First-principles data

pristine Rh(111), ordered monolayer of the phosphonic acid C6H7O3P (R-PO(OH)2 → RPO3* + H2, R = phenyl), surface density 3.22 molecules per nm², 1 in each cell | r2SCAN+rVV10 on rev-vdW-DF2 geometries (remark: not checked against measurements) | monolayer formation energy per molecule from the uncoated substrate and the vapor (negative values favorable) -1.37 eV | work function of the surface without the monolayer 5.25 eV
bare Cu2O(111), ordered monolayer of the carboxylic acid C12H25NO2 (R-COOH → RCOO* + H*, R = 11-aminoundecyl, H* on a surface anion), 4.84 molecules per nm², 3 per cell | rev-vdW-DF2 (remark: not checked against measurements; a non-stoichiometric surface may be more stable; not every molecule is bonded to the surface; protons moved, so the layer isn't quite the equation's product; includes a rearrangement of the surface) | monolayer formation energy per molecule from the uncoated substrate and the vapor (negative values favorable) -2.23 eV | area-normalised energy of reaction between the uncoated substrate and the vapour (negative when exothermic) -10.8 eV/nm²
bare θ-TaN(0001), ending in Ta, ordered monolayer of the amine C8H19N (R-NH2 → RNH2*, R = octyl), 4.48 molecules per nm², 1 per cell | optB88-vdW on rev-vdW-DF2 geometries (remark: not checked against measurements; the uncoated surface has a lower, rebuilt form) | monolayer formation energy per molecule from the uncoated substrate and the vapor (negative values favorable) -1.97 eV
pristine Al(111), ordered monolayer of the alkyne C10H18 (R-C≡CH → RCC* + ½ H2, R = octyl), surface density 4.15 molecules per nm², 2 in each cell | rev-vdW-DF2 (remark: not checked against measurements; a thicker slab binds a little more weakly) | monolayer formation energy per molecule from the uncoated substrate and the vapor (negative values favorable) -1.12 eV | area-normalised energy of reaction between the uncoated substrate and the vapour (negative when exothermic) -4.7 eV/nm²